DFT results

compound & symmetry & system & functional & remark & result \\
\hline
Ni4Pd2Pt & R3m & - & MACE-MPA-0 (machine-learned potential) & - & lowest q = 0 optical phonon frequency ν_opt (minus sign if imaginary) 49.12 cm^-1 \\
Ni2InBiO6 & R3 & lead on the bismuth site (Pb_Bi), 1-in-4 replacement & DFT (r2SCAN) & - & electronic density of states near the Fermi level (within about 0.4 eV) 0.253 states/eV per atom; spin polarization around the Fermi energy 55.83 %; total spin moment m_s of the cell 9.004 Bohr magnetons; largest local magnetic moment (spin contribution) 1.402 Bohr magnetons \\
ScAsTe & P4/nmm & (100) surface, 7.8 Å film & HSE12s+SOC & - & calculated E_gap 0.00 eV \\
Pd2LaMgGe2 & - & (10-10) slab, slab thickness of about 8 Å, indexed in the ordered cell, Pd atoms nearest the surface replaced with Ni & hybrid DFT (HSE06) & - & electronic density of states near the Fermi level (within about 0.2 eV) 0.418 states/eV per atom \\
HgGeS & P3m1 & (11-20) surface, 10.7 Å film & DFT (PBEsol) & - & γ_surf 0.24 J/m2 \\
CuAuTeSe3 & P21/m & polonium on the tellurium site (Po_Te), 1-in-8 replacement & HISS & doubtful & calculated maximum gap around the Fermi energy 0.533 eV; calculated highest occupied to lowest unoccupied eigenvalue gap 0.533 eV \\
Ru2YbSi2 & I4/mmm & neutral vacancy on the silicon sublattice (V_Si), vs. pure elements, 25 atoms/cell & DFT (PBEsol) & - & formation energy 4.49 eV \\
(11-20)-oriented SnNi2Sb surface & P-6m2 & 9.8 Å thick film & DFT (LDA) & - & electronic density of states near the Fermi level (within about 0.2 eV) 0.633 states/eV per atom \\
(010)-oriented Al2GaCuRh2Hf3 surface & Amm2 & 12.4 Å thick film & HISS & - & electronic density of states near the Fermi level (within about 0.2 eV) 0.357 states/eV per atom \\
Ta3TiMg3N8 & R-3m & neutral vacancy on the nitrogen sublattice (V_N) (6-fold site), cell size N_atoms = 30 & DFT (r2SCAN) & - & average outward relaxation of the first-neighbor shell around the defect 0.022 angstrom; maximum host-atom displacement Δr_max 0.036 angstrom \\
SrMnZrN3 & P21/m & (010) surface, 9.9 Å film & HISS & doubtful: this k-mesh is coarse for a metal & valence band maximum below the vacuum level 3.66 eV \\
AgNaBeSiSe4 & I-4 & - & DFT (r2SCAN) & - & ΔE_f -0.70 eV/atom \\